First-principles data

Q: What does HSE06 (partly with r2SCAN force constants) + T-matrix and Boltzmann transport give for Zn on Al's site in AlSb (F-43m) (charge -1, no free-carrier scattering, 1e20 defects/cm³) (remark: the same calculation in r2SCAN missed its lab check on dopants that give free carriers; the defect's scattering is probably a little low)?
A: The lattice thermal conductivity reduction at 300 K is 39 % and the additional thermal resistivity at 300 K is 9.4 m K/kW.

Q: What does r2SCAN + T-matrix and Boltzmann transport give for chlorine on the oxygen site (Cl<sub>O</sub>) in beta-Ga<sub>2</sub>O<sub>3</sub> (C2/m, #12) (threefold (two octahedral Ga neighbors) O site, charge +1, no free-carrier scattering, 1e20 defects/cm³, averaged over directions) (remark: this method missed its lab check on dopants that give free carriers; the defect's scattering is probably a little low; probably a little high, from the phonon mesh)?
A: The lattice thermal conductivity reduction at 300 K is 11 % and the additional thermal resistivity at 300 K is 6.4 m K/kW.

Task: estimate the PBEsol (partly with r2SCAN force constants) + T-matrix and Boltzmann transport result for phosphorus at an interstitial site (P<sub>i</sub>) in cubic GaAs (charge +1, no free-carrier scattering, 1e20 defects/cm³) (remark: the same calculation in r2SCAN missed its lab check on dopants that give free carriers; the defect's scattering is probably a little low; from a small supercell, whose images affect the defect strongly).
Answer: lattice thermal conductivity reduction at 300 K 61 % and additional thermal resistivity at 300 K 44 m K/kW

Task: estimate the PBEsol (partly with r2SCAN force constants) + T-matrix and Boltzmann transport result for tin on the indium site (Sn<sub>In</sub>) in ZnInGaO<sub>4</sub> (R3m, #160) (ordered model, charge +1, no free-carrier scattering, 1e20 defects/cm³, averaged over directions) (remark: the same calculation in r2SCAN missed its lab check on dopants that give free carriers; the defect's scattering is probably a little low; the real, disordered material conducts heat much less well; probably a little high, from the phonon mesh).
Answer: lattice thermal conductivity reduction at 300 K 2.5 % and additional thermal resistivity at 300 K 1.1 m K/kW

Task: estimate the PBEsol (partly with r2SCAN force constants) + T-matrix and Boltzmann transport result for Zn on C's site in C (Fd-3m) (charge -2, no free-carrier scattering, 1e20 defects/cm³) (remark: the same calculation in r2SCAN missed its lab check on dopants that give free carriers; from a small supercell, whose images affect the defect strongly).
Answer: lattice thermal conductivity reduction at 300 K 75 % and additional thermal resistivity at 300 K 1.3 m K/kW

Q: What does PBEsol (partly with r2SCAN force constants) + T-matrix and Boltzmann transport give for arsenic at an interstitial site (As<sub>i</sub>) in bixbyite In<sub>2</sub>O<sub>3</sub> (charge +3, no free-carrier scattering, 1e20 defects/cm³) (remark: the same calculation in r2SCAN missed its lab check on dopants that give free carriers; the defect's scattering is probably a little low; rough, as an atom is too loosely held to be harmonic)?
A: The lattice thermal conductivity reduction at 300 K is 61 % and the additional thermal resistivity at 300 K is 120 m K/kW.

Q: What does PBEsol (partly with r2SCAN force constants) + T-matrix and Boltzmann transport give for boron on the carbon site (B<sub>C</sub>) in 4H-SiC (P6<sub>3</sub>mc, #186) (4H polytype, quasi-cubic (k) C site, charge -1, no free-carrier scattering, 1e20 defects/cm³, averaged over directions) (remark: the same calculation in r2SCAN missed its lab check on dopants that give free carriers; the defect's scattering is probably a little low; the change in the bonds probably reaches beyond the atoms calculated)?
A: The lattice thermal conductivity reduction at 300 K is 8.7 % and the additional thermal resistivity at 300 K is 0.23 m K/kW.

Task: estimate the r2SCAN + T-matrix and Boltzmann transport result for Sb on Ga's site in zinc-blende GaP (F-43m) (charge +2, no free-carrier scattering, 1e20 defects/cm³) (remark: this method missed its lab check on dopants that give free carriers; the defect's scattering is probably a little low).
Answer: lattice thermal conductivity reduction at 300 K 45 % and additional thermal resistivity at 300 K 7.8 m K/kW

Q: What does HSE06 (partly with r2SCAN force constants) + T-matrix and Boltzmann transport give for aluminum at an interstitial site (Al<sub>i</sub>) in diamond cubic Si (charge +1, no free-carrier scattering, 1e20 defects/cm³) (remark: the same calculation in r2SCAN missed its lab check on dopants that give free carriers; from a small supercell, whose images affect the defect strongly)?
A: The lattice thermal conductivity reduction at 300 K is 36 % and the additional thermal resistivity at 300 K is 3.2 m K/kW.

Task: estimate the PBEsol (partly with r2SCAN force constants) + T-matrix and Boltzmann transport result for hydrogen on the phosphorus site (H<sub>P</sub>) in c-BP (neutral, H relaxed off the site, 1e20 defects/cm³) (remark: the same calculation in r2SCAN missed its lab check; from a small supercell, whose images affect the defect strongly).
Answer: lattice thermal conductivity reduction at 300 K 70 % and additional thermal resistivity at 300 K 4.7 m K/kW

Task: estimate the PBEsol (partly with r2SCAN force constants) + T-matrix and Boltzmann transport result for phosphorus on the zinc site (P<sub>Zn</sub>) in wurtzite ZnO (charge +3, no free-carrier scattering, 1e20 defects/cm³, averaged over directions) (remark: the same calculation in r2SCAN missed its lab check on dopants that give free carriers; the defect's scattering is probably a little low).
Answer: lattice thermal conductivity reduction at 300 K 52 % and additional thermal resistivity at 300 K 23 m K/kW

Q: What does PBEsol (partly with r2SCAN force constants) + T-matrix and Boltzmann transport give for vanadium on the aluminum site in sapphire (Al<sub>2</sub>O<sub>3</sub>) (charge -1, 3 unpaired electrons, no free-carrier scattering, 1e20 defects/cm³, averaged over directions) (remark: the same calculation in r2SCAN missed its lab check on dopants that give free carriers; the defect's scattering is probably a little low; leaves out scattering by the defect's spin or reorientation)?
A: The lattice thermal conductivity reduction at 300 K is 12 % and the additional thermal resistivity at 300 K is 3.8 m K/kW.

Task: estimate the PBEsol (partly with r2SCAN force constants) + T-matrix and Boltzmann transport result for Mn on In's site in zinc-blende InP (F-43m) (charge -1, 5 unpaired electrons, no free-carrier scattering, 1e20 defects/cm³) (remark: the same calculation in r2SCAN missed its lab check on dopants that give free carriers; the defect's scattering is probably a little low; leaves out scattering by the defect's spin or reorientation; the change in the bonds probably reaches beyond the atoms calculated).
Answer: lattice thermal conductivity reduction at 300 K 44 % and additional thermal resistivity at 300 K 15 m K/kW

Task: estimate the HSE06 (partly with r2SCAN force constants) + T-matrix and Boltzmann transport result for Au on Al's site in wurtzite AlN (P63mc) (charge +1, 3 unpaired electrons, no free-carrier scattering, 1e20 defects/cm³, averaged over directions) (remark: the same calculation in r2SCAN missed its lab check on dopants that give free carriers; the defect's scattering is probably a little low; leaves out scattering by the defect's spin or reorientation; from a small supercell, whose images affect the defect strongly).
Answer: lattice thermal conductivity reduction at 300 K 67 % and additional thermal resistivity at 300 K 5.9 m K/kW

Q: What does HSE06 (partly with r2SCAN force constants) + T-matrix and Boltzmann transport give for aluminum on the boron site (Al<sub>B</sub>) in BN (F-43m, #216) (neutral, 1e20 defects/cm³) (remark: the same calculation in r2SCAN missed its lab check)?
A: The lattice thermal conductivity reduction at 300 K is 47 % and the additional thermal resistivity at 300 K is 0.98 m K/kW.

Q: What does PBEsol (partly with r2SCAN force constants) + T-matrix and Boltzmann transport give for manganese on the gallium site (Mn<sub>Ga</sub>) in wurtzite GaN (neutral, 4 unpaired electrons, 1e20 defects/cm³, averaged over directions) (remark: the same calculation in r2SCAN missed its lab check; leaves out scattering by the defect's spin or reorientation; from a small supercell, whose images affect the defect strongly; sensitive to a small gap between the defect's levels)?
A: The lattice thermal conductivity reduction at 300 K is 41 % and the additional thermal resistivity at 300 K is 3.1 m K/kW.

Task: estimate the HSE06 (partly with r2SCAN force constants) + T-matrix and Boltzmann transport result for bromine on the germanium site (Br<sub>Ge</sub>) in zinc blende GeSi (ordered model, charge +1, no free-carrier scattering, 1e20 defects/cm³) (remark: the same calculation in r2SCAN missed its lab check on dopants that give free carriers; rough, as its electronic state depends on the k-points; the real, disordered material conducts heat much less well; rough, as an atom is too loosely held to be harmonic).
Answer: lattice thermal conductivity reduction at 300 K 73 % and additional thermal resistivity at 300 K 20 m K/kW

Task: estimate the r2SCAN + T-matrix and Boltzmann transport result for boron on the gallium site (B<sub>Ga</sub>) in zinc blende GaSb (F-43m, #216) (neutral, 1e20 defects/cm³) (remark: this method missed its lab check).
Answer: lattice thermal conductivity reduction at 300 K 29 % and additional thermal resistivity at 300 K 11 m K/kW

Q: What does r2SCAN + T-matrix and Boltzmann transport give for C on O's site in MgO (Fm-3m) (charge -2, no free-carrier scattering, 1e20 defects/cm³) (remark: this method missed its lab check on dopants that give free carriers; the defect's scattering is probably a little low)?
A: The lattice thermal conductivity reduction at 300 K is 15 % and the additional thermal resistivity at 300 K is 3.2 m K/kW.

Q: What does HSE06 (partly with r2SCAN force constants) + T-matrix and Boltzmann transport give for calcium on the silicon site (Ca<sub>Si</sub>) in beta-Si<sub>3</sub>N<sub>4</sub> (charge -2, no free-carrier scattering, 1e20 defects/cm³, averaged over directions) (remark: the same calculation in r2SCAN missed its lab check on dopants that give free carriers; the defect's scattering is probably a little low; this method makes the pure crystal's conductivity far too high; a defect's relative effect may be much too large)?
A: The lattice thermal conductivity reduction at 300 K is 72 %.

Q: What does PBEsol (partly with r2SCAN force constants) + T-matrix and Boltzmann transport give for carbon on the aluminum site (C<sub>Al</sub>) in zinc blende AlAs (F-43m, #216) (charge +1, no free-carrier scattering, 1e20 defects/cm³) (remark: the same calculation in r2SCAN missed its lab check on dopants that give free carriers; the defect's scattering is probably a little low)?
A: The lattice thermal conductivity reduction at 300 K is 44 % and the additional thermal resistivity at 300 K is 11 m K/kW.

Task: estimate the HSE06 (partly with r2SCAN force constants) + T-matrix and Boltzmann transport result for sodium at an interstitial site (Na<sub>i</sub>) in c-BAs (charge +1, no free-carrier scattering, 1e20 defects/cm³) (remark: the same calculation in r2SCAN missed its lab check on dopants that give free carriers).
Answer: lattice thermal conductivity reduction at 300 K 88 % and additional thermal resistivity at 300 K 4.7 m K/kW

Q: What does HSE06 (partly with r2SCAN force constants) + T-matrix and Boltzmann transport give for a substitutional molybdenum atom (Mo<sub>Ge</sub>) in diamond-cubic Ge (neutral, 2 unpaired electrons, 1e20 defects/cm³) (remark: the same calculation in r2SCAN missed its lab check; leaves out scattering by the defect's spin or reorientation; from a small supercell, whose images affect the defect strongly)?
A: The lattice thermal conductivity reduction at 300 K is 35 % and the additional thermal resistivity at 300 K is 8.2 m K/kW.

Task: estimate the r2SCAN + T-matrix and Boltzmann transport result for Na on Sn's site in rutile SnO2 (P42/mnm) (charge -3, no free-carrier scattering, 1e20 defects/cm³, averaged over directions) (remark: this method missed its lab check on dopants that give free carriers; the defect's scattering is probably a little low; the change in the bonds probably reaches beyond the atoms calculated).
Answer: lattice thermal conductivity reduction at 300 K 30 % and additional thermal resistivity at 300 K 9.1 m K/kW

Task: estimate the PBEsol (partly with r2SCAN force constants) + T-matrix and Boltzmann transport result for a vacancy on O's site in monoclinic HfO2 (P21/c) (fourfold O site, neutral, 1e20 defects/cm³, averaged over directions) (remark: the same calculation in r2SCAN missed its lab check; the host's anharmonic force constants fit less well than usual; a lower structure may have been missed; this charge state may not be the stable one).
Answer: lattice thermal conductivity reduction at 300 K 5.8 % and additional thermal resistivity at 300 K 4.7 m K/kW

Q: What does PBEsol (partly with r2SCAN force constants) + T-matrix and Boltzmann transport give for hafnium on the beryllium site (Hf<sub>Be</sub>) in wurtzite BeO (charge +2, no free-carrier scattering, 1e20 defects/cm³, averaged over directions) (remark: the same calculation in r2SCAN missed its lab check on dopants that give free carriers; the defect's scattering is probably a little low; rough, as a distortion around the defect is nearly unstable)?
A: The lattice thermal conductivity reduction at 300 K is 66 % and the additional thermal resistivity at 300 K is 5.1 m K/kW.